HSE gives Cd4ZnSTe2Se2 [C2] (remark: doubtful: it includes the strain energy of another functional's geometry) a mixing enthalpy with respect to Imm2 Cd4ZnSTe4 and Imm2 Cd4ZnSSe4 of 8.411 meV/atom.